compound & symmetry & case & method & volume per atom [Å³ per atom] \\
\hline
ScNbO4 & Cmc21 & +0.8% biaxial strain in the (001) plane & GGA-PBEsol & 12.7 \\
Sn$_3$S$_2$Se & Immm, orthorhombic & - & MS1 & 25.5 \\
ZrRuI$_6$ (zirconium ruthenium iodide) & P31m, trigonal & - & DFT-LDA & 33.1 \\
Li$_7$TaO$_6$ (lithium tantalum oxide) & R3, rhombohedral & uniaxially strained by -1.2% along [0001] & AM05 & 9.3 \\
intermetallic W$_2$NiAl$_3$ & R-3m, rhombohedral & - & OFR2 & 13.5 \\
chalcopyrite ZnSiAs$_2$ & - & - & GGA-PBEsol & 21.3 \\
intermetallic YZr$_2$Ni$_2$ & I4/mmm, tetragonal & - & r2SCAN+rVV10 & 19.8 \\
Heusler Zr$_2$TiAl & - & - & EAM (force field) & 20.5 \\